amorphous HfO2 with 6.7 OH/nm², tetrakis(dimethylamido)hafnium adsorbed on a full inhibitor layer of (3-aminopropyl)triethoxysilane (bound by APTES + H* → SiC7H18NO2* + C2H6O; 1.7 per nm²), less one molecule per cell,, supercell area of 1.19 nm² | ωB97M-V//r²SCAN+rVV10 (remark: not checked against measurements; one patch of a glass that a learned potential made; the reference layer relaxed to a lower form) | adsorption energy for molecular (undissociated) adsorption, negative if favorable -1.58 eV